Simulation summary

According to r2SCAN+rVV10, the reaction O-H* + Pt(MeCp)Me3 → O-Pt(MeCp)Me2* + CH4 (first ligand exchange) on hydroxylated α-Al2O3(0001) with 15.3 bridging OH per nm² (slab area 1.37 nm² per cell) has an equilibrium length of the product's newly created Pt-O bond of 2.23 Å.